{"compound": "Nb3CN2(010) surface", "space_group": "No. 4", "system": "15.6 Å slab", "method": "HSE06", "density of states within about 0.2 eV of the Fermi energy [states/eV per atom]": 0.287}
{"compound": "FeLaSi2(001) surface", "space_group": "No. 63", "system": "8.0 Å slab", "method": "HSE12s", "density of states within about 0.2 eV of the Fermi energy [states/eV per atom]": 0.373, "spin polarization around the Fermi energy [%]": -0.30, "max. atomic spin moment m_s [μB]": 3.016}
{"compound": "Ru5Mo3(11-20) surface", "space_group": "No. 187", "system": "5.5 Å slab", "method": "PBEsol", "density of states within about 0.2 eV of the Fermi energy [states/eV per atom]": 1.181}
{"compound": "AgPt2B(11-20) surface", "space_group": "No. 160", "system": "9.1 Å slab", "method": "HISS", "density of states within about 0.2 eV of the Fermi energy [states/eV per atom]": 0.225}
{"compound": "Ga4Co2RuY", "space_group": "No. 166", "method": "HSE06", "density of states within about 0.2 eV of the Fermi energy [states/eV per atom]": 0.291}
{"compound": "Pt4CaGe2(001) surface", "space_group": "No. 136", "system": "7.9 Å slab", "method": "r²SCAN", "density of states within about 0.2 eV of the Fermi energy [states/eV per atom]": 0.418}
{"compound": "Ti3Zr2Ge4(100) surface", "space_group": "No. 14", "system": "13.0 Å slab", "method": "SOGGA", "density of states within about 0.2 eV of the Fermi energy [states/eV per atom]": 0.773}
{"compound": "tin monoarsenide (SnAs)", "space_group": "No. 194", "system": "(10-10) face, 3.4 Å slab", "method": "HISS", "density of states within about 0.2 eV of the Fermi energy [states/eV per atom]": 0.380}
{"compound": "Ta8Ti(110) surface", "space_group": "No. 139", "system": "13.9 Å slab", "method": "PBEsol", "density of states within about 0.2 eV of the Fermi energy [states/eV per atom]": 1.341}
{"compound": "Al4Rh3(0001) surface", "space_group": "No. 166", "system": "13.4 Å slab", "method": "HSE06", "density of states within about 0.2 eV of the Fermi energy [states/eV per atom]": 0.396}
{"compound": "MgTi5N6", "space_group": "C2/m", "system": "(010) surface, 13.4 Å film", "method": "LDA", "density of states within about 0.2 eV of the Fermi energy [states/eV per atom]": 0.370}
{"compound": "HfTi2Ga2", "space_group": "P4/mbm", "system": "(100) surface, 14.4 Å film", "method": "r²SCAN", "density of states within about 0.2 eV of the Fermi energy [states/eV per atom]": 1.061}
{"compound": "Nd2Fe2O3Se2", "space_group": "I4/mmm", "system": "(100) surface, 3.9 Å film", "method": "PBEsol", "density of states within about 0.2 eV of the Fermi energy [states/eV per atom]": 0.834, "spin polarization around the Fermi energy [%]": 54.06, "max. atomic spin moment m_s [μB]": 2.961}
{"compound": "CaSr2Ba3", "space_group": "No. 65", "method": "HSE06", "density of states within about 0.2 eV of the Fermi energy [states/eV per atom]": 1.200}
{"compound": "IrTiGe(001) surface", "space_group": "No. 62", "system": "11.0 Å slab", "method": "r²SCAN", "density of states within about 0.2 eV of the Fermi energy [states/eV per atom]": 0.610}
{"compound": "Cr3WV2", "space_group": "No. 65", "method": "rMS-RPBEl", "density of states within about 0.2 eV of the Fermi energy [states/eV per atom]": 0.604}
{"compound": "Hf2VN3", "space_group": "P-3m1", "system": "(10-10) surface, 8.1 Å film", "method": "r²SCAN+SOC", "remark": "doubtful", "density of states within about 0.2 eV of the Fermi energy [states/eV per atom]": 0.448}
{"compound": "Hf2TaGe2", "space_group": "P4/mbm", "method": "PBEsol", "density of states within about 0.2 eV of the Fermi energy [states/eV per atom]": 0.392, "polycrystalline shear modulus in the Voigt-Reuss-Hill approximation [GPa]": 103.5, "polycrystalline Young's modulus (Hill) [GPa]": 257.7, "elastic stiffness coefficient c11 [GPa]": 313.6, "elastic stiffness coefficient c12 [GPa]": 104.2, "elastic stiffness coefficient c13 [GPa]": 112.6}
{"compound": "InCuAu2", "space_group": "No. 139", "method": "LDA", "density of states within about 0.2 eV of the Fermi energy [states/eV per atom]": 0.276, "⟨v_F⟩ [10⁵ m/s]": 13.40}
{"compound": "Co4Mn(110) surface", "space_group": "No. 87", "system": "11.6 Å slab", "method": "r²SCAN", "density of states within about 0.2 eV of the Fermi energy [states/eV per atom]": 0.728, "spin polarization around the Fermi energy [%]": -58.99, "max. atomic spin moment m_s [μB]": 3.566}
{"compound": "ScHf2Zr4", "space_group": "R-3m", "system": "(11-20) surface, 7.9 Å film", "method": "PBEsol", "density of states within about 0.2 eV of the Fermi energy [states/eV per atom]": 1.192}
{"compound": "Pt2ZnSi2", "space_group": "C2/m", "system": "(110) surface, 4.1 Å film", "method": "HSE06", "density of states within about 0.2 eV of the Fermi energy [states/eV per atom]": 0.383}
{"compound": "Zn2WTi5(100) surface", "space_group": "No. 139", "system": "9.0 Å slab", "method": "PBEsol", "density of states within about 0.2 eV of the Fermi energy [states/eV per atom]": 1.473}
{"compound": "TaAsTe(001) surface", "space_group": "No. 71", "system": "19.3 Å slab", "method": "BLYP", "density of states within about 0.2 eV of the Fermi energy [states/eV per atom]": 0.607}
{"compound": "Al2In3P5", "space_group": "No. 12", "method": "LDA", "density of states within about 0.2 eV of the Fermi energy [states/eV per atom]": 0.439}
{"compound": "Ca3PtGa3Sn2", "space_group": "P-62m", "system": "(10-10) surface, 12.5 Å film", "method": "r²SCAN", "density of states within about 0.2 eV of the Fermi energy [states/eV per atom]": 0.466}
{"compound": "MoY6Sb2(10-10) surface", "space_group": "No. 189", "system": "14.0 Å slab", "method": "PBEsol", "density of states within about 0.2 eV of the Fermi energy [states/eV per atom]": 0.903}
{"compound": "Ru7Nb6(10-11) surface", "space_group": "No. 166", "system": "13.1 Å slab", "method": "r²SCAN+SOC", "density of states within about 0.2 eV of the Fermi energy [states/eV per atom]": 0.937}
{"compound": "In2PdIrMg4(11-20) surface", "space_group": "No. 187", "system": "9.2 Å slab", "method": "r²SCAN", "remark": "doubtful", "density of states within about 0.2 eV of the Fermi energy [states/eV per atom]": 0.494}
{"compound": "RhRu5", "space_group": "No. 8", "method": "PBEsol", "density of states within about 0.2 eV of the Fermi energy [states/eV per atom]": 0.836}
{"compound": "NiSrSiN(100) surface", "space_group": "No. 129", "system": "3.7 Å slab", "method": "v2-sregTM", "density of states within about 0.2 eV of the Fermi energy [states/eV per atom]": 0.283}
{"compound": "Ir2LaB2C", "space_group": "No. 139", "method": "vdW-DF-cx", "density of states within about 0.2 eV of the Fermi energy [states/eV per atom]": 0.404}